{"formula": "LuMgAg", "sg": "P-62m", "xc": "the Boltzmann equation for a metal (r2SCAN, scaled by Ziman's formula, with PBEsol's spin-orbit correction)", "r2SCAN Ziman electron-phonon resistivity at 77 K, SOC-corrected where applicable [μΩ cm]": 5.48}
{"formula": "orthorhombic Pd₈CuSb₂ (palladium copper antimonide)", "sg": "No. 71", "xc": "the Boltzmann equation for a metal (r2SCAN, scaled by Ziman's formula, with PBEsol's spin-orbit correction)", "r2SCAN Ziman electron-phonon resistivity at 77 K, SOC-corrected where applicable [μΩ cm]": 2.07}
{"formula": "trigonal intermetallic Ta₃W₂Mo₄", "sg": "No. 164", "xc": "the Boltzmann equation for a metal (r2SCAN, scaled by Ziman's formula, with PBEsol's spin-orbit correction)", "r2SCAN Ziman electron-phonon resistivity at 77 K, SOC-corrected where applicable [μΩ cm]": 0.73}
{"formula": "orthorhombic intermetallic TaW₃", "sg": "No. 71", "xc": "the Boltzmann equation for a metal (r2SCAN, scaled by Ziman's formula, with PBEsol's spin-orbit correction)", "r2SCAN Ziman electron-phonon resistivity at 77 K, SOC-corrected where applicable [μΩ cm]": 0.68}